compound	symmetry	system	theory	result
Janus SnSSe	P3m1	under biaxial strain of -1% in the (0001) plane	PBEsol+D3(BJ)	V/N 22 Å3/atom
Zn3CaO4	Amm2	+2% (010) biaxial strain, out-of-plane dimension fixed	HSE06@PBE	calculated band gap Eg 2.7 eV
copper antimony ditelluride (CuSbTe2)	R3m	-	PET-OMAD-S (machine-learned potential)	elastic modulus C11 49.04 GPa; elastic modulus C12 41.92 GPa; elastic modulus C13 38.30 GPa; elastic modulus C33 63.99 GPa; elastic modulus C44 -18.11 GPa
SnSrS3	Pnma	uniaxial ε_[100] = +4.5%, ε⊥ = 0	PBEsol	mean nearest-neighbor separation 2.646 Å; shortest Sn–X distance (X in the first shell) 2.471 Å; longest center-to-vertex distance in the Sn coordination polyhedron 2.637 Å